Sr₂CuHfSe₅ in Cmc2₁
functional: r2SCAN+rVV10
Cu–Se nearest-neighbor distance: 2.36 Å
Hf–Se nearest-neighbor distance: 2.65 Å
Sr–Se nearest-neighbor distance: 3.03 Å

Sc₃Mg in P4/mmm
functional: r2SCAN meta-GGA
number of electrons in occupied 3d states per Sc atom: 1.9
centroid of the occupied Sc 3d PDOS (EF = 0): -0.86 eV

C₁₆H₁₃Cl₂P in P1̄
functional: r2SCAN+rVV10 shifted to the HSE06 gap
real part of the refractive index at 589 nm with the electric field 22° off the a axis: 1.67
refractive index at 589 nm in a direction 37° from the b axis: 1.92
refractive index at 49° from [001] at a wavelength of 589 nm: 2.55

RbPt₂S₃ in P3̄m1
functional: r2SCAN+rVV10
atomic volume: 23.9 Å3/atom